Computed values

tetragonal La2P (I4/mmm), biaxially strained by -2.25% in the (001) plane
functional: SevenNet-0 (machine-learned potential)
volume per atom: 26.9 Å3/atom

orthorhombic TiLa3O4Cl5 (Pnma), biaxially strained by -3% in the (100) plane
functional: r2SCAN+D3(BJ)
volume per atom: 18.7 Å3/atom

rhombohedral Pb4SnSe5 (R-3m), uniaxial strain ∥ [1-100]: +2.4%
functional: r²SCAN
volume per atom: 29.3 Å3/atom

orthorhombic Cr2TiHf3Si4 (Amm2), uniaxial strain ∥ [100]: -1%
functional: r²SCAN
volume per atom: 15.4 Å3/atom

Ga2Si2S5O (Cm)
functional: HSE
volume per atom: 18.2 Å3/atom

RuAlCo (Pmm2)
functional: r²SCAN
remark: not the ground state
volume per atom: 12.3 Å3/atom

Ba2RuFeO6 (Fm-3m), -1.5% uniaxial strain along [111]
functional: r²SCAN
volume per atom: 12.9 Å3/atom

rhombohedral W4C3 (R-3m)
functional: GGA-PBEsol
volume per atom: 11.2 Å3/atom

FeCo2Al (P4/mmm)
functional: r²SCAN
volume per atom: 11.3 Å3/atom

hexagonal Ga3CoSc3Ge2 (P-62m), uniaxial strain ∥ [1-100]: +1.5%
functional: r2SCAN+rVV10
volume per atom: 16.6 Å3/atom

tetragonal InCd2AuS4 (I-42m)
functional: PET-MAD-S 1.6+D3(BJ) (machine-learned potential)
volume per atom: 24.4 Å3/atom

Hf3ZrC2S2 (P-6m2), P-6m2 order with 15% unlike pairs
functional: PET-OMat-S (machine-learned potential)
volume per atom: 15.1 Å3/atom

tetragonal Zn4HgSSe4 (I-4m2)
functional: GGA-PBEsol
volume per atom: 22.9 Å3/atom

CdAs2S4 (R-3m)
functional: rev-vdW-DF2
volume per atom: 20.5 Å3/atom

rhombohedral GaTiH6 (R-3m)
functional: LDA
volume per atom: 6.1 Å3/atom

La2NiGa10 (I4/mmm), +1% biaxial strain in the (100) plane
functional: PET-OMAD-S (machine-learned potential)
volume per atom: 18.8 Å3/atom

monoclinic Ga6Ag2AuPd (P2)
functional: GGA-PBEsol
volume per atom: 17.5 Å3/atom

cubic Au3Cr (Pm-3m)
functional: GGA-PBEsol
volume per atom: 16.5 Å3/atom

rhombohedral Lu2TeS (R3m)
functional: SCAN+rVV10
volume per atom: 22.5 Å3/atom

Ta4Ga3Al (Pmm2), +1.5% uniaxial strain along [001]
functional: r²SCAN
volume per atom: 16.3 Å3/atom

tetragonal InAlGa2Cu4Pd4Zr4 (I-42m)
functional: r²SCAN
volume per atom: 16.1 Å3/atom

cubic Rh7Au (Fm-3m), uniaxial strain ∥ [110]: -1.2%
functional: SevenNet-0 (machine-learned potential)
volume per atom: 14.6 Å3/atom

SnTe2 (R-3m), at 2 GPa
functional: r2SCAN+D3(BJ)
volume per atom: 30.0 Å3/atom

InAlAs2 (P3m1)
functional: LDA
volume per atom: 24.9 Å3/atom